CaIrP (P213), Au substituting for Ir, 1 in 8 by HSE12s => density of states within about 0.4 eV of the Fermi energy 0.232 states/eV per atom
Ag7 Au3 In2 (P2/m), Sn replacing In, 1 in every 4 substituted by r²SCAN+SOC => density of states within about 0.4 eV of the Fermi energy 0.305 states/eV per atom
C4 Hf1 Mo1 Ta2 (I-4m2) by rMS-RPBEl => density of states within about 0.4 eV of the Fermi energy 0.377 states/eV per atom
Au3 Pd3 Sc1 (R-3) by r²SCAN+SOC => density of states within about 0.4 eV of the Fermi energy 0.458 states/eV per atom
L12 TaCo3 (Pm-3m), Na substituting for Ta, 1 in 8 by PBEsol => density of states within about 0.4 eV of the Fermi energy 1.310 states/eV per atom
Pt5NiGeSi2 (Cm) by PBEsol => density of states within about 0.4 eV of the Fermi energy 0.295 states/eV per atom
PdBiSe (P213), neutral Pd-on-Se antisite, 24-atom cell by optB88-vdW => density of states within about 0.4 eV of the Fermi energy 0.418 states/eV per atom
Sc1 Te1 (P6₃/mmc), Cu replacing Sc, 1 in every 16 substituted by r²SCAN+SOC => density of states within about 0.4 eV of the Fermi energy 0.602 states/eV per atom